DFT results

| Formula | Symmetry | System | Functional | Remark | Result |
|---|---|---|---|---|---|
| LaI2 (lanthanum diiodide) | Cm | neutral vacant La site, cell size N_atoms = 36 | HISS | - | DOS near EF (about ±0.4 eV) 0.588 states/eV per atom |
| Mg4IrPdGe2 | P-6m2 | - | r2SCAN meta-GGA | - | DOS near EF (about ±0.4 eV) 0.173 states/eV per atom |
| V2Mo | Fd-3m | neutral vacant Mo site, cell size N_atoms = 24 | r2SCAN meta-GGA | - | DOS near EF (about ±0.4 eV) 1.002 states/eV per atom |
| SrRh6SbAs3 | P-6m2 | neutral antisite As on the Rh sublattice (4-fold site), cell size N_atoms = 33 | DFT (PBEsol) | - | DOS near EF (about ±0.4 eV) 0.501 states/eV per atom |
| gamma-trititanium pentoxide | - | - | DFT (PBEsol) | - | DOS near EF (about ±0.4 eV) 0.695 states/eV per atom |
| A15 Nb3Si | Pm-3n | In substituting for Si, 1 in 16 | DFT (PBEsol) | - | DOS near EF (about ±0.4 eV) 1.048 states/eV per atom |
| AgCu3In | P-1 | neutral antisite In on the Cu sublattice (site 4 of 4), cell size N_atoms = 30 | r2SCAN meta-GGA | - | DOS near EF (about ±0.4 eV) 0.288 states/eV per atom |
| La3Pt2Si4 | C2/m | neutral interstitial Si, cell size N_atoms = 27 | r2SCAN meta-GGA | - | DOS near EF (about ±0.4 eV) 0.502 states/eV per atom |
| Ti4Co3NiSi4 | Pm | - | DFT-LDA | - | DOS near EF (about ±0.4 eV) 0.762 states/eV per atom |
| NpAs2 | P4/nmm | neutral As vacancy (5-fold site), 24-atom cell | DFT-LDA | - | DOS near EF (about ±0.4 eV) 2.154 states/eV per atom; spin polarisation near the Fermi level 81.55 %; total spin magnetic moment of the cell 24.57 μB; maximum site-projected spin moment 3.187 μB |
| C15 EuPt2 | - | substitutional Fe on the Pt site, 1 of 16 replaced | r2SCAN meta-GGA | doubtful | DOS near EF (about ±0.4 eV) 2.494 states/eV per atom |
| Mn3Fe4 | R3m | substitutional Cr on the Fe site (site 3 of 4), 25% Cr substitution | DFT (PBEsol) | not the ground state | DOS near EF (about ±0.4 eV) 1.462 states/eV per atom; spin polarisation near the Fermi level 0.38 %; total spin magnetic moment of the cell 2.101 μB; maximum site-projected spin moment 0.858 μB |
| NbW3Co4Ge4 | Pm | - | DFT-LDA | - | DOS near EF (about ±0.4 eV) 0.700 states/eV per atom |
| PdAl3 | Pnma | - | r2SCAN meta-GGA | - | DOS near EF (about ±0.4 eV) 0.246 states/eV per atom |
| SrCuCrAs2 | I-4m2 | substitutional Ca on the Sr site, 1 of 5 replaced | r2SCAN+rVV10 | - | DOS near EF (about ±0.4 eV) 0.381 states/eV per atom; spin polarisation near the Fermi level 89.64 %; total spin magnetic moment of the cell 15 μB; maximum site-projected spin moment 3.244 μB |
| Zn8InGa3Mg4 | P-1 | - | DFT-LDA | - | DOS near EF (about ±0.4 eV) 0.325 states/eV per atom |
| In3AlAs4 | R-3m | neutral antisite Al on the As sublattice (next to 6 In), cell size N_atoms = 32 | DFT-LDA | - | DOS near EF (about ±0.4 eV) 0.439 states/eV per atom |
| Ca2Mg3Au2Ga | Cm | - | r2SCAN meta-GGA | - | DOS near EF (about ±0.4 eV) 0.452 states/eV per atom |
| MgRh4Ge6 | I-42m | - | rVV10 | - | DOS near EF (about ±0.4 eV) 0.243 states/eV per atom |
| Pt6CuSb | P4/mmm | substitutional Co on the Pt site (next to 4 Cu and 8 Pt), 1 of 24 replaced | DFT (PBEsol) | - | DOS near EF (about ±0.4 eV) 0.742 states/eV per atom; spin polarisation near the Fermi level -10.06 %; maximum site-projected spin moment 1.994 μB |
| MnAu2Al | P4/mmm | - | WC | not the ground state | DOS near EF (about ±0.4 eV) 0.486 states/eV per atom; spin polarisation near the Fermi level -35.30 %; maximum site-projected spin moment 3.881 μB |
| Nb4InGaB2 | P-6m2 | substitutional Hg on the Ga site, 1 of 4 replaced | r2SCAN+SOC | - | DOS near EF (about ±0.4 eV) 0.331 states/eV per atom |
| InB3P2As2 | Amm2 | substitutional Se on the As site, 1 of 18 replaced | r2SCAN meta-GGA | - | DOS near EF (about ±0.4 eV) 0.115 states/eV per atom |
| Ni3Sn2 | C2/m | - | HSE06 hybrid DFT | - | DOS near EF (about ±0.4 eV) 0.396 states/eV per atom |
| Ag2ZnAsS4 | I-4 | neutral vacant Ag site (site 1 of 2), cell size N_atoms = 32 | r2SCAN meta-GGA | - | DOS near EF (about ±0.4 eV) 0.309 states/eV per atom |
| TiAg2Al9 | P4/mmm | - | SOGGA11 | - | DOS near EF (about ±0.4 eV) 0.425 states/eV per atom |
| Ru2ZnAl3 | P4/mmm | substitutional Li on the Zn site, 1 of 4 replaced | HSE06 hybrid DFT | doubtful | DOS near EF (about ±0.4 eV) 0.213 states/eV per atom |
| copper molybdate-III | P-1 | - | DFT (PBEsol) | not the ground state; doubtful: the moment doesn't fit the electron count, so bands are partly filled on this k-mesh | DOS near EF (about ±0.4 eV) 0.230 states/eV per atom; spin polarisation near the Fermi level -15.04 %; maximum site-projected spin moment 0.535 μB |
| TaWS4 | R3m | - | DFT-LDA | - | DOS near EF (about ±0.4 eV) 0.345 states/eV per atom |
| Cr2FeGaN | P4/mmm | neutral antisite Ga on the Cr sublattice, cell size N_atoms = 30 | r2SCAN+rVV10 | doubtful: the cells may differ in a second way, such as a distortion that only some of them made, so their differences needn't come from the stated change | DOS near EF (about ±0.4 eV) 0.675 states/eV per atom; spin polarisation near the Fermi level 12.35 % |
| SrPdIn4 | P2_1/m | substitutional Y on the Sr site, 1 of 4 replaced | WC | - | DOS near EF (about ±0.4 eV) 0.378 states/eV per atom |
| NbRh3 | Pm-3m | - | HSE06 hybrid DFT | - | DOS near EF (about ±0.4 eV) 0.393 states/eV per atom |